Calculated properties

Compound  Symmetry  System  Method  Remark  Result
In$_2$Al$_5$P$_3$As$_4$  No. 160  -3% uniaxial deformation along [0001]  DFT-r2SCAN  without LO-TO splitting  highest-frequency Γ mode without LO–TO splitting 471 cm-1
Hf$_4$GaSnN$_2$  No. 187  -  MACE-MPA-0 (machine-learned potential)  -  bulk modulus B 142 GPa
MgAgF4  I4/mcm  -  DFT-PBEsol  -  softest optical mode frequency at q = 0 (negative if unstable) -28.74 cm-1
CsMgAgS2  Cmme  +1.5% biaxial strain in the (010) plane  DFT-HSE06  -  length of lattice vector a 6.383 Å; lattice constant b 14.25 Å; c 6.357 Å; calculated density 3.783 g/cm³; average nearest-neighbor distance 2.645 Å; minimum distance from S to its nearest neighbors 2.380 Å
Ti$_2$Rh$_2$Co$_3$Ni  No. 69  +2.4% uniaxial deformation along [001]  DFT-PBEsol  -  electronic density of states near the Fermi level (within about 0.2 eV) 1.157 states/eV per atom; E$_{strain}$ 5.054 meV atom⁻¹; uniaxial normal stress (compression negative) 5.464 GPa
SrSb$_2$SnO$_6$  No. 146  +1.5% uniaxial deformation along [0001]  DFT-PBEsol  -  V/N 17.2 Å³ per atom
GeSi3  P3m1  +2.4% biaxial strain in the (0001) plane  DFT-PBEsol  -  V/N 21.4 Å³ per atom
Ge5Si3  P-4m2  -  DFT-PBEsol  -  V/N 21.7 Å³ per atom
ordered Sc$_3$Al$_{0.5}$Ga$_{0.5}$Si$_2$  No. 12  +1.6% biaxial (001) strain at constant perpendicular cell length  DFT-PBEsol  -  electronic density of states near the Fermi level (within about 0.4 eV) 0.571 states/eV per atom; E$_{strain}$ 7.414 meV atom⁻¹; average of the two in-plane principal stresses (tension taken as positive) 3.890 GPa
CoAu$_2$In$_2$  No. 156  -  DFT-r2SCAN  -  V/N 19.2 Å³ per atom
Sr3Y4O9  R3  -  DFT (LDA)  doubtful: it includes the strain energy of another functional's geometry  E$_{form}$ -3.56 eV/atom
HfSn2GeO8  Cmmm  -  DFT-PBEsol  -  V/N 11.5 Å³ per atom
ordered In$_{0.125}$Ga$_{0.875}$Se$_{0.75}$S$_{0.25}$  No. 156  pressurized to 2 GPa  r²SCAN+D3(BJ)  -  (V − V$_0$)/V$_0$ -5.518 %
NaTlCaS2  C2/m  -  r²SCAN+SOC  -  E$_{form}$ -1.36 eV/atom
SrHN  No. 63  -  DD-RSH-CAM  -  theoretical band-gap energy 3.34 eV
Zr$_2$TiAg$_3$Zn$_3$In$_3$  No. 35  -  DFT-r2SCAN  -  longitudinal wave velocity of the polycrystalline aggregate 4.313 km/s; S-wave velocity of the polycrystalline material 2.212 km/s; θ$_D$ from the mean sound velocity 279.7 K
Ag$_4$Al  No. 71  -  DFT-PBEsol  -  θ$_D$ from the mean sound velocity 247.5 K
Cs$_2$Rb$_3$AgO$_2$Te  No. 25  -  DD-PBE0  -  theoretical band-gap energy 3.39 eV
SrPdP  P-6m2  -  DFT-PBEsol  -  softest optical mode frequency at q = 0 (negative if unstable) 114.7 cm-1
Ti$_4$AlAsN$_2$  No. 187  -  DFT-PBEsol  -  resistivity ρ at 300 K 38.1 uOhm cm
Ta$_2$WCu  No. 225  -  SevenNet-0 (machine-learned potential)  -  G$_{Hill}$ 18.74 GPa; Young's modulus E in the Hill approximation 54.54 GPa; elastic stiffness constant C$_{11}$ 214.4 GPa; elastic stiffness constant C$_{12}$ 196.3 GPa; elastic stiffness constant C$_{44}$ 30.47 GPa; Poisson's ratio ν$_H$ in the Hill approximation 0.455
Pt$_3$CuAl$_2$  No. 123  at the lattice parameters of Rh$_3$CuAl$_2$  HSEsol+SOC  -  electronic density of states near the Fermi level (within about 0.2 eV) 0.256 states/eV per atom
AgAlSeTe  No. 9  -  DFT-r2SCAN  -  length of lattice vector a 8.748 Å; lattice constant b 8.758 Å; c 7.123 Å; calculated density 5.143 g/cm³; average nearest-neighbor distance 2.529 Å; β (conventional cell) 126.1 degrees
ordered Al$_{0.5}$Ga$_{0.5}$SbO$_4$  No. 3  -  AK13  doubtful  direction-averaged hole mass m$_h$ (harmonic mean) 4.342 m₀
In$_2$SrF$_4$  No. 139  -  rVV10  -  E$_{form}$ -2.85 eV/atom
Mn$_3$Ge  No. 139  (100)-plane biaxial strain: -0.5%  DFT-r2SCAN  not the ground state; without LO-TO splitting  highest-frequency Γ mode without LO–TO splitting 278 cm-1
ordered AgAl$_{0.5}$Ga$_{0.5}$S$_{0.5}$Se$_{1.5}$  No. 1  -  r²SCANh  -  theoretical band-gap energy 2.13 eV
BaBeSbH  No. 156  at the lattice parameters of SrBeSbH  DFT-PBEsol  -  static dielectric constant 13.8
AgLiTe  No. 62  -  r²SCAN+SOC  -  V/N 23.6 Å³ per atom
Ti2PdAl3  R-3m  on the lattice of Zr2PdAl3  MACE-MPA-0 (machine-learned potential)  -  softest optical mode frequency at q = 0 (negative if unstable) 74.94 cm-1
Al2TaC3  P-3m1  -1% biaxial strain in the (10-10) plane  MACE-MPA-0 (machine-learned potential)  -  E$_{strain}$ 2.498 meV atom⁻¹; average of the two in-plane principal stresses (tension taken as positive) -3.910 GPa
KNa$_2$TlBrCl$_3$  No. 6  -  DFT-HSE06  -  theoretical E$_g$ (direct) 4.710 eV